Simulation summary

Q: What does DFT (r2SCAN) give for interstitial H at the core of the 30° Shockley partial dislocation with In core atoms in indium phosphide (InP) in F-43m, cubic (Burgers vector 1/6⟨112⟩, line along ⟨110⟩, glide plane (111), core structure: glide set, with its core atoms paired along the line, one defect per 16.7 Å of line)?
A: The distance between H and its closest neighboring atom at the core, charge +1 is 1.86 angstrom, the Löwdin atomic charge of H at the dislocation core (defect charge state +1) is -0.18 e, the distance of the lowest-energy site from the dislocation core centre, charge state +1 is 0.8 angstrom and the ΔV/V (Voronoi) of its most favorable site in the clean core (q = +1) is 1.3 %.